Computed values

Calculations on ordered SrHf<sub>0.5</sub>Ti<sub>0.5</sub>O<sub>3</sub> (P4mm, no. 99) with r²SCAN (remark: doubtful) yield a hole mass (harmonic mean over directions) of 1.259 m_e.